We ran WC on BaRh₂Si₂ (barium rhodium silicide) in P2₁/c and found that its DOS near EF (about ±0.4 eV) is 0.342 states/eV per atom.
We ran DFT (r2SCAN) on BaSrMgHgN in Pmmm and found that its DOS near EF (about ±0.4 eV) is 0.609 states/eV per atom and its ω_max(Γ) of the simulation cell is 557.7 cm⁻¹.
We ran BEEF-vdW on CsKHf₂Te₄ (cesium potassium hafnium telluride) in Pm and found that its DOS near EF (about ±0.4 eV) is 0.519 states/eV per atom and its ΔH_mix relative to KHfTe₂ (R3m) and CsHfTe₂ (R3m) is 9.504 meV/atom.
When Li substituting for Nb (3-fold site) in Nb4AlC3 in P63/mmc (12.5% Li) is calculated with BLYP, the DOS near EF (about ±0.4 eV) is 0.319 states/eV per atom.
We ran DFT (LDA) on Na substituting for Al (site 1 of 3) in MoAl5 in P6322 (1 in 40) and found that its DOS near EF (about ±0.4 eV) is 0.240 states/eV per atom.
We ran DFT (PBEsol) on a neutral zinc-on-titanium antisite defect (site 1 of 4) in Ti₈ZnSb₂ (titanium zinc antimonide) in P1̄ (33-atom host supercell) (remark: doubtful: it relaxed to a cell whose proportions differ from the given one's by over 8%) and found that its DOS near EF (about ±0.4 eV) is 1.101 states/eV per atom.
When lead substituting for tin in α-SnO in P4/nmm (sublattice concentration 1/16) is calculated with DFT (LDA), the DOS near EF (about ±0.4 eV) is 0.055 states/eV per atom.
When zinc substituting for arsenic in Ba₂Au₂SnAs (barium gold tin arsenide) in P6̄m2 (sublattice concentration 1/4) is calculated with DFT (PBEsol), the DOS near EF (about ±0.4 eV) is 0.509 states/eV per atom.
When the Ni-Au-Sn-Bi compound Ni₃AuSn₂Bi in P1 is calculated with DFT (PBEsol), the DOS near EF (about ±0.4 eV) is 0.517 states/eV per atom.
When the V-W compound V₂W in Fd3̄m is calculated with optB88-vdW, the DOS near EF (about ±0.4 eV) is 0.707 states/eV per atom.
When manganese substituting for molybdenum (next to 2 Cu, 8 Mo and 4 Ru) in Mo-Ru-Cu compound Mo₂RuCu in P4mm (sublattice concentration 1/16) is calculated with DFT (PBEsol), the DOS near EF (about ±0.4 eV) is 1.003 states/eV per atom, the spin polarisation of the electronic states near the Fermi level is 2.88 %, the net spin magnetic moment per cell is 2.121 Bohr magnetons and the maximum atom-resolved spin moment is 2.513 Bohr magnetons.
We ran r2SCAN+rVV10 on a neutral copper-on-lanthanum antisite defect (15-fold site) in La₃Fe₂Cu₂Si₄ (lanthanum iron copper silicide) in Immm (33-atom host supercell) and found that its DOS near EF (about ±0.4 eV) is 0.602 states/eV per atom.
When lead substituting for scandium in AlB2-type ScB₂ (4.17% Pb doping) is calculated with r2SCAN+SOC, the DOS near EF (about ±0.4 eV) is 0.269 states/eV per atom.
When S substituting for O (next to 6 Cd) in Cd4HgO5 in C2/m (1 in 15) is calculated with hybrid DFT (HSE06), the DOS near EF (about ±0.4 eV) is 0.086 states/eV per atom.
We ran optB88-vdW on HfZr₂PtTe₈ (hafnium zirconium platinum telluride) in P3m1 and found that its DOS near EF (about ±0.4 eV) is 0.286 states/eV per atom.
When TaMo₄S₁₀ (tantalum molybdenum sulfide) in Cm is calculated with rev-vdW-DF2, the DOS near EF (about ±0.4 eV) is 0.233 states/eV per atom.
We ran DFT (r2SCAN) on a neutral Ta vacancy in Ta2Ru3In in P4/mmm (24-atom cell) and found that its DOS near EF (about ±0.4 eV) is 0.213 states/eV per atom.
We ran hybrid DFT (HSE06) on Pt2AgGa in P4/mmm and found that its DOS near EF (about ±0.4 eV) is 0.206 states/eV per atom.
When the Sc-Ti-Ni-Ga compound ScTiNi₄Ga₂ in P6̄m2 is calculated with WC, the DOS near EF (about ±0.4 eV) is 0.690 states/eV per atom.
We ran HSE12 on a neutral silver-site vacancy in Mg-Y-Ag compound MgY₃Ag₄ in P4/mmm (32-atom host supercell) and found that its DOS near EF (about ±0.4 eV) is 0.561 states/eV per atom.
When MgNi₆As₄ (magnesium nickel arsenide) in P6̄m2 is calculated with DFT (PBEsol), the DOS near EF (about ±0.4 eV) is 0.565 states/eV per atom.
We ran DFT (r2SCAN) on gold substituting for ruthenium in RuFeIrSi (ruthenium iron iridium silicide) in F4̄3m (12.5% Au doping) and found that its DOS near EF (about ±0.4 eV) is 0.616 states/eV per atom, its spin polarisation of the electronic states near the Fermi level is -45.55 %, its net spin magnetic moment per cell is 34.47 Bohr magnetons and its maximum atom-resolved spin moment is 3.207 Bohr magnetons.
When the La-Y-Zn-Al compound LaYZnAl in F4̄3m is calculated with rev-vdW-DF2, the DOS near EF (about ±0.4 eV) is 0.765 states/eV per atom.
We ran DFT (PBEsol) on TiMoAl4 in Imma and found that its DOS near EF (about ±0.4 eV) is 0.601 states/eV per atom, its spin polarisation of the electronic states near the Fermi level is 1.15 % and its maximum atom-resolved spin moment is 0.075 Bohr magnetons.
When W substituting for Au in L10 AuCu in P4/mmm (1 in 16) is calculated with DFT (r2SCAN), the DOS near EF (about ±0.4 eV) is 0.356 states/eV per atom.
When a neutral carbon interstitial defect in Ca-Rh-Ni compound Ca₂Rh₃Ni in R3̄m (24-atom host supercell) is calculated with hybrid DFT (HSE06), the DOS near EF (about ±0.4 eV) is 0.405 states/eV per atom.
When germanium substituting for indium in La-Zn-In compound LaZnIn in P6₃mc (sublattice concentration 1/8) is calculated with hybrid DFT (HSE06), the DOS near EF (about ±0.4 eV) is 0.329 states/eV per atom.
When Mg2NiCoSb2 in Ibam is calculated with DFT (PBEsol), the DOS near EF (about ±0.4 eV) is 0.574 states/eV per atom, the spin polarisation of the electronic states near the Fermi level is -16.51 % and the maximum atom-resolved spin moment is 0.775 Bohr magnetons.
We ran optB88-vdW on a neutral La interstitial in LaPtSb in P63mc (24-atom cell) and found that its DOS near EF (about ±0.4 eV) is 0.449 states/eV per atom.
When aluminum substituting for tin in Ta-Sn compound TaSn₂ in I4/mcm (sublattice concentration 1/16) is calculated with r2SCAN+SOC, the DOS near EF (about ±0.4 eV) is 0.452 states/eV per atom.
We ran r2SCAN+SOC on W substituting for Zr in ZrNbSi2As2 in P4mm (1 in 4) and found that its DOS near EF (about ±0.4 eV) is 0.253 states/eV per atom.
When a neutral ruthenium-site vacancy in SrRuSi₃ (strontium ruthenium silicide) in I4mm (25-atom host supercell) is calculated with DFT (PBEsol), the DOS near EF (about ±0.4 eV) is 0.405 states/eV per atom.